Computed values

Crystal, Space group, Theory, Result
triclinic Ir2Bi4O11, "P-1, #2", DFT (r2SCAN), rms displacement of Bi along the a axis at 298 K 0.082 angstrom; √⟨u_b²⟩ of Bi at 298 K 0.081 angstrom; √⟨u_c²⟩ of Bi at 298 K 0.079 angstrom; rms displacement of Ir along the a axis at 298 K 0.057 angstrom; √⟨u_b²⟩ of Ir at 298 K 0.055 angstrom; √⟨u_c²⟩ of Ir at 298 K 0.062 angstrom
monoclinic TiCoCa2O6, "P2_1/c, #14", r²SCAN+U, rms displacement of Ti along the a axis at 298 K 0.062 angstrom; √⟨u_b²⟩ of Ti at 298 K 0.062 angstrom; √⟨u_c²⟩ of Ti at 298 K 0.062 angstrom; rms displacement of O along the a axis at 298 K 0.076 angstrom; √⟨u_b²⟩ of O at 298 K 0.078 angstrom; √⟨u_c²⟩ of O at 298 K 0.076 angstrom
monoclinic Mg2Ge3O8, "C2/m, #12", DFT (r2SCAN), rms displacement of O along the a axis at 298 K 0.071 angstrom; √⟨u_b²⟩ of O at 298 K 0.065 angstrom; √⟨u_c²⟩ of O at 298 K 0.070 angstrom
rhombohedral Ca4GeSi, "R-3m, #166", DFT (r2SCAN), √⟨u_c²⟩ of Ca at 298 K 0.109 angstrom; rms displacement of Ca perpendicular to c at 298 K 0.109 angstrom; √⟨u_c²⟩ of Ge at 298 K 0.095 angstrom; rms displacement of Ge perpendicular to c at 298 K 0.095 angstrom; √⟨u_c²⟩ of Si at 298 K 0.095 angstrom; rms displacement of Si perpendicular to c at 298 K 0.096 angstrom
MnP-type ZrTe, -, DFT (r2SCAN), rms displacement of Zr along the a axis at 298 K 0.072 angstrom; √⟨u_b²⟩ of Zr at 298 K 0.083 angstrom; √⟨u_c²⟩ of Zr at 298 K 0.072 angstrom; rms displacement of Te along the a axis at 298 K 0.076 angstrom; √⟨u_b²⟩ of Te at 298 K 0.074 angstrom; √⟨u_c²⟩ of Te at 298 K 0.077 angstrom
kurgantaite SrCaB5O9Cl·H2O, -, DFT (r2SCAN), rms displacement of Sr along the a axis at 298 K 0.081 angstrom; √⟨u_b²⟩ of Sr at 298 K 0.126 angstrom; √⟨u_c²⟩ of Sr at 298 K 0.085 angstrom; rms displacement of Ca along the a axis at 298 K 0.083 angstrom; √⟨u_b²⟩ of Ca at 298 K 0.099 angstrom; √⟨u_c²⟩ of Ca at 298 K 0.091 angstrom
monoclinic ErLiO2, "P2_1/c, #14", DFT (r2SCAN), rms displacement of O along the a axis at 298 K 0.081 angstrom; √⟨u_b²⟩ of O at 298 K 0.078 angstrom; √⟨u_c²⟩ of O at 298 K 0.087 angstrom
CaAl2SiO4(OH)4, I41/a, DFT (r2SCAN), √⟨u_c²⟩ of Ca at 298 K 0.072 angstrom; rms displacement of Ca perpendicular to c at 298 K 0.076 angstrom; √⟨u_c²⟩ of Al at 298 K 0.064 angstrom; rms displacement of Al perpendicular to c at 298 K 0.069 angstrom; √⟨u_c²⟩ of H at 298 K 0.183 angstrom; rms displacement of H perpendicular to c at 298 K 0.141 angstrom
orthorhombic TiPN3, "Amm2, #38", DFT (r2SCAN), rms displacement of Ti along the a axis at 298 K 0.051 angstrom; √⟨u_b²⟩ of Ti at 298 K 0.077 angstrom; √⟨u_c²⟩ of Ti at 298 K 0.070 angstrom; rms displacement of P along the a axis at 298 K 0.050 angstrom; √⟨u_b²⟩ of P at 298 K 0.062 angstrom; √⟨u_c²⟩ of P at 298 K 0.068 angstrom
monoclinic Na2HPO4, "P2_1/c, #14", DFT (r2SCAN), rms displacement of P along the a axis at 298 K 0.093 angstrom; √⟨u_b²⟩ of P at 298 K 0.088 angstrom; √⟨u_c²⟩ of P at 298 K 0.091 angstrom; rms displacement of O along the a axis at 298 K 0.125 angstrom; √⟨u_b²⟩ of O at 298 K 0.114 angstrom; √⟨u_c²⟩ of O at 298 K 0.123 angstrom
orthorhombic BiBa3O3Cl3, "Pnma, #62", r²SCAN+rVV10, rms displacement of Ba along the a axis at 298 K 0.116 angstrom; √⟨u_b²⟩ of Ba at 298 K 0.113 angstrom; √⟨u_c²⟩ of Ba at 298 K 0.122 angstrom; rms displacement of Bi along the a axis at 298 K 0.108 angstrom; √⟨u_b²⟩ of Bi at 298 K 0.113 angstrom; √⟨u_c²⟩ of Bi at 298 K 0.107 angstrom
olivine-type LuNaSiO4, -, DFT (r2SCAN), rms displacement of Si along the a axis at 298 K 0.062 angstrom; √⟨u_b²⟩ of Si at 298 K 0.068 angstrom; √⟨u_c²⟩ of Si at 298 K 0.063 angstrom; rms displacement of O along the a axis at 298 K 0.081 angstrom; √⟨u_b²⟩ of O at 298 K 0.085 angstrom; √⟨u_c²⟩ of O at 298 K 0.080 angstrom
FeAsP, P21/c, DFT (r2SCAN), rms displacement of P along the a axis at 298 K 0.062 angstrom; √⟨u_b²⟩ of P at 298 K 0.058 angstrom; √⟨u_c²⟩ of P at 298 K 0.057 angstrom
rhombohedral DyKS2, "R-3m, #166", r²SCAN+rVV10, √⟨u_c²⟩ of K at 298 K 0.107 angstrom; rms displacement of K perpendicular to c at 298 K 0.122 angstrom; √⟨u_c²⟩ of Dy at 298 K 0.092 angstrom; rms displacement of Dy perpendicular to c at 298 K 0.080 angstrom; √⟨u_c²⟩ of S at 298 K 0.091 angstrom; rms displacement of S perpendicular to c at 298 K 0.088 angstrom
orthorhombic RuSbAs, "Pmn2_1, #31", DFT (r2SCAN), rms displacement of As along the a axis at 298 K 0.066 angstrom; √⟨u_b²⟩ of As at 298 K 0.060 angstrom; √⟨u_c²⟩ of As at 298 K 0.062 angstrom
orthorhombic InCa2N, "Cmcm, #63", DFT (r2SCAN), rms displacement of N along the a axis at 298 K 0.083 angstrom; √⟨u_b²⟩ of N at 298 K 0.093 angstrom; √⟨u_c²⟩ of N at 298 K 0.096 angstrom
monoclinic GaMnTeO6, "C2/c, #15", r²SCAN+U, rms displacement of Mn along the a axis at 298 K 0.061 angstrom; √⟨u_b²⟩ of Mn at 298 K 0.068 angstrom; √⟨u_c²⟩ of Mn at 298 K 0.064 angstrom; rms displacement of Ga along the a axis at 298 K 0.059 angstrom; √⟨u_b²⟩ of Ga at 298 K 0.060 angstrom; √⟨u_c²⟩ of Ga at 298 K 0.081 angstrom
orthorhombic Ca3SrTe4, "Cmmm, #65", r²SCAN+rVV10, rms displacement of Te along the a axis at 298 K 0.101 angstrom; √⟨u_b²⟩ of Te at 298 K 0.102 angstrom; √⟨u_c²⟩ of Te at 298 K 0.101 angstrom
tetragonal AlGaLi2Se4, "I-4, #82", DFT (r2SCAN), √⟨u_c²⟩ of Li at 298 K 0.160 angstrom; rms displacement of Li perpendicular to c at 298 K 0.145 angstrom; √⟨u_c²⟩ of Ga at 298 K 0.105 angstrom; rms displacement of Ga perpendicular to c at 298 K 0.109 angstrom; √⟨u_c²⟩ of Al at 298 K 0.104 angstrom; rms displacement of Al perpendicular to c at 298 K 0.107 angstrom
orthorhombic VLa3PbO8, "Cmcm, #63", DFT (r2SCAN), rms displacement of V along the a axis at 298 K 0.078 angstrom; √⟨u_b²⟩ of V at 298 K 0.079 angstrom; √⟨u_c²⟩ of V at 298 K 0.075 angstrom; rms displacement of O along the a axis at 298 K 0.104 angstrom; √⟨u_b²⟩ of O at 298 K 0.104 angstrom; √⟨u_c²⟩ of O at 298 K 0.099 angstrom
monoclinic B13N2, "C2/m, #12", DFT (r2SCAN), rms displacement of B along the a axis at 298 K 0.057 angstrom; √⟨u_b²⟩ of B at 298 K 0.064 angstrom; √⟨u_c²⟩ of B at 298 K 0.057 angstrom; rms displacement of N along the a axis at 298 K 0.054 angstrom; √⟨u_b²⟩ of N at 298 K 0.051 angstrom; √⟨u_c²⟩ of N at 298 K 0.051 angstrom
trigonal GaGeO3, "P-31m, #162", DFT (r2SCAN), √⟨u_c²⟩ of Ga at 298 K 0.080 angstrom; rms displacement of Ga perpendicular to c at 298 K 0.059 angstrom; √⟨u_c²⟩ of Ge at 298 K 0.058 angstrom; rms displacement of Ge perpendicular to c at 298 K 0.062 angstrom; √⟨u_c²⟩ of O at 298 K 0.084 angstrom; rms displacement of O perpendicular to c at 298 K 0.069 angstrom
inverse weberite MnFeF5·2H2O, -, r²SCAN+U, rms displacement of F along the a axis at 298 K 0.112 angstrom; √⟨u_b²⟩ of F at 298 K 0.131 angstrom; √⟨u_c²⟩ of F at 298 K 0.139 angstrom
M'-TaTbO4, -, DFT (r2SCAN), rms displacement of O along the a axis at 298 K 0.074 angstrom; √⟨u_b²⟩ of O at 298 K 0.076 angstrom; √⟨u_c²⟩ of O at 298 K 0.077 angstrom
LaInO3, P21/m, DFT (r2SCAN), rms displacement of O along the a axis at 298 K 0.097 angstrom; √⟨u_b²⟩ of O at 298 K 0.085 angstrom; √⟨u_c²⟩ of O at 298 K 0.101 angstrom
LaB2O4Cl, P-1, DFT (r2SCAN), rms displacement of O along the a axis at 298 K 0.078 angstrom; √⟨u_b²⟩ of O at 298 K 0.077 angstrom; √⟨u_c²⟩ of O at 298 K 0.128 angstrom; rms displacement of Cl along the a axis at 298 K 0.141 angstrom; √⟨u_b²⟩ of Cl at 298 K 0.109 angstrom; √⟨u_c²⟩ of Cl at 298 K 0.099 angstrom
tetragonal Ni8Fe, "I4/mmm, #139", DFT (r2SCAN), √⟨u_c²⟩ of Fe at 298 K 0.063 angstrom; rms displacement of Fe perpendicular to c at 298 K 0.064 angstrom; √⟨u_c²⟩ of Ni at 298 K 0.063 angstrom; rms displacement of Ni perpendicular to c at 298 K 0.063 angstrom
orthorhombic Ho2SiO4Se, "Pbcm, #57", DFT (r2SCAN), rms displacement of Ho along the a axis at 298 K 0.069 angstrom; √⟨u_b²⟩ of Ho at 298 K 0.067 angstrom; √⟨u_c²⟩ of Ho at 298 K 0.080 angstrom; rms displacement of Si along the a axis at 298 K 0.056 angstrom; √⟨u_b²⟩ of Si at 298 K 0.061 angstrom; √⟨u_c²⟩ of Si at 298 K 0.060 angstrom
orthorhombic Nd4N2Te3, "Pnma, #62", r²SCAN+rVV10, rms displacement of Te along the a axis at 298 K 0.099 angstrom; √⟨u_b²⟩ of Te at 298 K 0.109 angstrom; √⟨u_c²⟩ of Te at 298 K 0.097 angstrom
rhombohedral Ni9Ti2Zr, "R-3m, #166", DFT (r2SCAN), √⟨u_c²⟩ of Zr at 298 K 0.063 angstrom; rms displacement of Zr perpendicular to c at 298 K 0.058 angstrom; √⟨u_c²⟩ of Ti at 298 K 0.069 angstrom; rms displacement of Ti perpendicular to c at 298 K 0.067 angstrom; √⟨u_c²⟩ of Ni at 298 K 0.066 angstrom; rms displacement of Ni perpendicular to c at 298 K 0.067 angstrom
tetragonal CrNb4Si3, "I4/mcm, #140", DFT (r2SCAN), √⟨u_c²⟩ of Nb at 298 K 0.059 angstrom; rms displacement of Nb perpendicular to c at 298 K 0.054 angstrom; √⟨u_c²⟩ of Cr at 298 K 0.061 angstrom; rms displacement of Cr perpendicular to c at 298 K 0.065 angstrom; √⟨u_c²⟩ of Si at 298 K 0.070 angstrom; rms displacement of Si perpendicular to c at 298 K 0.061 angstrom
rhombohedral VAg3SeS3, "R3m, #160", r²SCAN+rVV10, √⟨u_c²⟩ of Ag at 298 K 0.199 angstrom; rms displacement of Ag perpendicular to c at 298 K 0.195 angstrom; √⟨u_c²⟩ of V at 298 K 0.122 angstrom; rms displacement of V perpendicular to c at 298 K 0.119 angstrom; √⟨u_c²⟩ of Se at 298 K 0.139 angstrom; rms displacement of Se perpendicular to c at 298 K 0.170 angstrom